{"compound": "monoclinic Ag2CdSnSe4", "space_group": "No. 6", "system": "point defect Cl(Se) (site 1 of 4), 25% Cl doping", "method": "GGA-PBEsol", "calculated energy of the lowest unoccupied state relative to the highest occupied state [eV]": 0.000}